Calculated properties

Formula  Symmetry  Functional  Result
Mg₃Au₂Ga₄  C2/m  r2SCAN  electric field gradient Vzz at Au 28.5 ×10²¹ V/m²; ηQ(Au) 0.21; magnitude of e²qQ/h at the Au site 377 MHz; highest Au NQR frequency 190 MHz
MoCoIr2  Cmcm  r2SCAN  electric field gradient Vzz at Ir 4.91 ×10²¹ V/m²; ηQ(Ir) 0.22; magnitude of e²qQ/h at the Ir site 96.9 MHz; highest Ir NQR frequency 48.8 MHz